Computed values

Calculations on orthorhombic ordered Ta0.2Nb0.8N (space group Amm2, no. 38) (+0.8% (010) biaxial strain) with DFT-PBEsol yield a density of states within about 0.2 eV of the Fermi level of 0.095 states/eV per atom, an energy relative to the unstrained cell of 3.019 meV/atom and a mean in-plane stress, positive in tension of 5.802 GPa.
Calculations on monoclinic zinc metatitanate (ZnTiO3) (space group C2/m, no. 12) with DFT (LDA) (remark: doubtful: it includes the strain energy of another functional's geometry) yield an energy of formation of -2.6 eV per atom. As measured, ZnTiO3 (R-3) has a formation enthalpy of -309.1 kcal/mol (298 K).
With hybrid DFT (HSE06), we obtain for Zn4VN4 (space group P-43m) a net moment of 0.1 μB per atom.
With DFT-PBE, we obtain for orthorhombic SnMnCs2Te4 (space group Fddd, no. 70) a mean electron mass of 0.35 electron masses.